Calculated properties

Compound & Method & Remark & Adsorption energy from the free atom (negative if bound) [eV] \\
\hline
isolated Cl atom on a single WSe$_{2}$ layer & HSE06+D3(BJ)//r2SCAN+rVV10 & not checked against measurements & -0.951 \\
a single H adatom on Ni(100) & RPBE & not checked against measurements & -2.624 \\